Simulation summary

| Compound | Space group | Theory | Remark | Mixing enthalpy with respect to Cm Al₂Te₂ClI and Cm Al₂Te₂BrI [meV per atom] |
|---|---|---|---|---|
| triclinic Al₄Te₄BrClI₂ | P1 | LDA | doubtful: it includes the strain energy of another functional's geometry | 0.665 |